Computed values

Compound	Space group	Method	Formation enthalpy [eV per atom]
YScRuSi$_{2}$	I-4m2	r2SCAN	-0.84
Pa$_{3}$Sb$_{4}$	I-43d	r²SCAN+rVV10	-0.65
CoIn$_{2}$Te$_{4}$	I-42m	r²SCAN+rVV10	-0.30
LaTeBr	Pnma	r²SCAN+rVV10	-2.08
Sc$_{2}$HfAl	P4/mmm	r2SCAN	-0.22
BaIn$_{6}$Bi$_{2}$	P4/mmm	r²SCAN+rVV10	-0.23
Y$_{3}$SiTe$_{2}$	C2/c	r²SCAN+rVV10	-1.44
Na$_{2}$NpSe$_{3}$	C2/m	r²SCAN+rVV10	-1.56
Ca$_{6}$Ge$_{2}$NS	P2$_{1}$/c	r²SCAN+rVV10	-1.11
Ba$_{4}$GeAt$_{4}$	C2/m	r²SCAN+rVV10	-1.47
Ba$_{5}$Zn$_{5}$Ga$_{2}$	C2/m	r2SCAN	-0.23
TaV$_{5}$Mo$_{2}$	I4/mmm	r2SCAN	-0.04